{"compound": "amorphous InGaO_x (In/Ga = 1/2)", "system": "O atom (bonded to 1 In and 3 Ga; 2.75 Å from the defect) at an O vacancy (charge 0; the missing O was bonded to 3 In and 1 Ga; nearest metals In at 1.7 Å, Ga at 2.1 Å, In at 2.3 Å, In at 2.4 Å and Ga at 3.0 Å)", "method": "LAK on r2SCAN geometries", "remark": "such values missed their lab check; a learned potential made the glass", "C_Q (e²qQ/h) of ¹⁷O [MHz]": -1.53}
{"compound": "amorphous InZnO_x (In/Zn = 5/1)", "system": "O atom (bonded to 3 In at 2.07 to 2.20 Å), non-defective cell, melt-quench realization 7", "method": "r2SCAN with semicore states", "remark": "such values missed their lab check; a learned potential made the glass; the sign means little, as η is near 1", "C_Q (e²qQ/h) of ¹⁷O [MHz]": 3.28}
{"compound": "amorphous InGaO_x (In/Ga = 2/1)", "system": "O atom (bonded to 3 In and 1 Ga; 2.82 Å from the defect) at an O vacancy holding two H (charge +2; as one H on metal and a hydroxyl; the missing O was bonded to 1 In and 2 Ga; nearest metals Ga at 1.8 Å, Ga at 2.0 Å, In at 2.6 Å, In at 3.3 Å and In at 3.3 Å)", "method": "HSE06 on r2SCAN geometries", "remark": "such values missed their lab check; a learned potential made the glass; includes a lasting rearrangement of the glass", "C_Q (e²qQ/h) of ¹⁷O [MHz]": -1.59}
{"compound": "amorphous GaZnO_x (Ga/Zn = 5/1)", "system": "O atom (bonded to 3 Ga and 1 Zn; 3.28 Å from the defect) at interstitial H (charge -1; as H on metal; nearest metals Ga at 1.6 Å, Zn at 2.0 Å, Ga at 3.1 Å, Zn at 3.1 Å and Zn at 3.2 Å)", "method": "HSE06 on r2SCAN geometries", "remark": "such values missed their lab check; a learned potential made the glass; usually not the lowest form at this charge; includes a lasting rearrangement of the glass; the sign means little, as η is near 1", "C_Q (e²qQ/h) of ¹⁷O [MHz]": 3.06}
{"compound": "amorphous InGaO_x (In/Ga = 3/1)", "system": "O atom (bonded to 3 In at 2.01 to 2.11 Å), non-defective cell, melt-quench realization 7", "method": "LAK on r2SCAN geometries", "remark": "such values missed their lab check; a learned potential made the glass", "C_Q (e²qQ/h) of ¹⁷O [MHz]": 5.20}
{"compound": "amorphous GaZnO_x (Ga/Zn = 1/1)", "system": "O atom (bonded to 1 Ga and 3 Zn; 2.49 Å from the defect) at an O vacancy holding one H (charge -1; as H on metal; the missing O was bonded to 2 Ga and 2 Zn; nearest metals Ga at 1.1 Å, Ga at 1.7 Å, Zn at 2.3 Å, Zn at 2.4 Å and Zn at 3.5 Å)", "method": "r2SCAN meta-GGA", "remark": "such values missed their lab check; a learned potential made the glass; metals trap two of the electrons", "C_Q (e²qQ/h) of ¹⁷O [MHz]": -3.01, "EFG asymmetry parameter η": 0.39}
{"compound": "a-InGaZnO (In:Ga:Zn = 2:3:1)", "system": "O atom (bonded to 2 In, 1 Ga and 1 Zn; 2.93 Å from the defect) at interstitial H (charge -1; as a hydroxyl; nearest metals Ga at 2.3 Å, Ga at 2.3 Å, Ga at 2.7 Å, In at 2.8 Å and In at 2.9 Å)", "method": "LAK on r2SCAN geometries", "remark": "such values missed their lab check; a learned potential made the glass; metals trap two of the electrons, and in HSE06 such forms are almost never as stable as charge +1", "C_Q (e²qQ/h) of ¹⁷O [MHz]": 2.57}
{"compound": "a-Ga2O3", "system": "O atom (bonded to 3 Ga; 3.41 Å from the defect) at interstitial H (charge -1; as a hydroxyl; nearest metals Ga at 2.5 Å, Ga at 2.6 Å, Ga at 3.1 Å, Ga at 3.1 Å and Ga at 3.2 Å)", "method": "LAK on r2SCAN geometries", "remark": "such values missed their lab check; a learned potential made the glass; metals trap two of the electrons; includes a lasting rearrangement of the glass", "C_Q (e²qQ/h) of ¹⁷O [MHz]": 4.75}
{"compound": "a-InGaZnO (In:Ga:Zn = 3:2:1)", "system": "O atom (bonded to 3 In; 3.04 Å from the defect) at an O vacancy holding one H (charge -1; as H on metal; the missing O was bonded to 2 In, 1 Ga and 1 Zn; nearest metals Ga at 2.1 Å, In at 2.1 Å, Zn at 2.5 Å, In at 2.5 Å and In at 3.6 Å)", "method": "r2SCAN meta-GGA", "remark": "such values missed their lab check; a learned potential made the glass; metals trap two of the electrons, and in HSE06 such forms are almost never as stable as charge +1; includes a lasting rearrangement of the glass", "C_Q (e²qQ/h) of ¹⁷O [MHz]": 3.81, "EFG asymmetry parameter η": 0.65}
{"compound": "amorphous InZnO_x (In/Zn = 2/1)", "system": "O atom (bonded to 4 In at 2.10 to 2.27 Å), non-defective cell, melt-quench realization 6", "method": "LAK on r2SCAN geometries", "remark": "such values missed their lab check; a learned potential made the glass", "C_Q (e²qQ/h) of ¹⁷O [MHz]": -1.78}
{"compound": "non-crystalline InGaZnO4 formed by cooling at 270 kelvin per picosecond", "system": "O atom (of a hydroxyl; neighbours Zn at 1.94 Å (which has 4 O), Zn at 2.03 Å (4 O), In at 2.49 Å (4 O); H at 0.979 Å; 0.98 Å from the defect) at interstitial H (charge -1; as a hydroxyl; nearest metals Zn at 2.3 Å, Zn at 2.4 Å, In at 3.0 Å, Ga at 3.0 Å and In at 3.0 Å)", "method": "HSE06 on r2SCAN geometries", "remark": "such values missed their lab check; a learned potential made the glass; metals trap two of the electrons, and in HSE06 such forms are almost never as stable as charge +1", "C_Q (e²qQ/h) of ¹⁷O [MHz]": -5.52, "EFG asymmetry parameter η": 0.34}
{"compound": "amorphous InZnO_x (In/Zn = 1/2)", "system": "O atom (bonded to 2 In and 1 Zn; 2.58 Å from the defect) at interstitial H (charge -1; as H on metal; nearest metals Zn at 1.7 Å, Zn at 2.0 Å, In at 2.0 Å, In at 2.8 Å and Zn at 3.3 Å)", "method": "r2SCAN meta-GGA", "remark": "such values missed their lab check; a learned potential made the glass; it may ionize in a larger cell; usually not the lowest form at this charge", "C_Q (e²qQ/h) of ¹⁷O [MHz]": 4.04, "EFG asymmetry parameter η": 0.53}